A sheet of CrBr2Cl was studied in PW91 (remark: doubtful: the cell and its end members may not have kept one structure), where its ΔE_mix vs. isostructural 2D CrCl3 and 2D CrBr3 equals 2.677 meV per atom.